DFT results

| Crystal | Symmetry | Method | Δω = ω(compressed) − ω0 of the highest Raman-active mode at 1% linear compression [cm^-1] |
|---|---|---|---|
| LaNiSi2 | Cmcm | DFT (r2SCAN) | 21.7 |